Simulation summary

| crystal | symmetry | theory | result |
|---|---|---|---|
| Zr(SO₄)₂ | P-3m1 | DFT (PBEsol) | net magnetic moment μ 0.0 Bohr magnetons per atom |
| Tl2Zr(PO4)2 | P-3 | DFT (r2SCAN) | E_form -2.5 eV per atom |